First-principles data

According to HSEsol, orthorhombic Cu2Ag2EuSrGe4 [No. 21] has a calculated band gap of 0.0 eV.
At the MACE-MPA-0 (machine-learned potential) level, Ta2Ni2GeSi [Pmc21] shows a lowest Γ-point phonon frequency excluding acoustic modes (imaginary reported as negative) of 57.24 cm-1.
According to PBEsol, trigonal GaIn3As2Sb2 [No. 156] has a formation energy of -0.1 eV atom⁻¹.
According to PBEsol, FeCuC5N6O [I4mm] (-0.8% biaxial strain in the (110) plane) has a total magnetic moment per atom of 0.1 μB/atom.